1. NdSI (neodymium sulfide iodide) (Pca2_1, no. 29), P atom occupying a S lattice site: the study of a defect (r²SCAN+rVV10, against HSE06's band edges) defect formation energy E_f (E_F at midgap, most favorable chemical potentials) 1.43 eV
2. CsZnAlTe3 (P222_1, no. 17): HSE06+D3 calculated bandgap energy 2.22 eV
3. Cu5MnSe4(011) slab (Imma, no. 74): r2SCAN meta-GGA specific surface energy 0.36 J/m2
4. Mg15GaTe16 (C2/m, no. 12): r2SCAN meta-GGA modulus of elasticity in shear 12 GPa, Young's modulus E 32 GPa
5. Cs9Ag3Sb2I6 (R-3m), neutral I vacancy, I-rich: r²SCAN+rVV10 defect formation enthalpy ΔH_f 3.66 eV
6. WMo2C2O2 (R-3m, no. 166): GGA-PBEsol magnetic moment per atom 0.00 Bohr magnetons per atom
7. 1T-Sc2CCl2 (P-3m1): G0W0@r²SCAN calculated smallest direct gap from G0W0 with spin-orbit coupling 2.28 eV, calculated G₀W₀+SOC gap difference E_g(direct) − E_g(fundamental) 0.27 eV
8. Sc2Ta3Hg2C4 (P6_3/mmc, no. 194): r2SCAN meta-GGA cell volume per atom 14.1 A^3/atom
9. Sn7Nb12O44 (P-1, no. 2): r2SCAN meta-GGA Young's modulus E 183 GPa
10. Sc2NiAs (Cmcm, no. 63): r2SCAN meta-GGA modulus of elasticity in shear 38 GPa, Young's modulus E 98 GPa
11. Ca3Ga3Ge2SbO14 (P321, no. 150): G0W0@r²SCAN (with r²SCAN's spin-orbit coupling added) calculated smallest direct gap from G0W0 with spin-orbit coupling 6.00 eV, calculated G₀W₀+SOC gap difference E_g(direct) − E_g(fundamental) 0.10 eV
12. Zr6Pd7Sn10(100) slab (C222, no. 21): r2SCAN meta-GGA specific surface energy 0.58 J/m2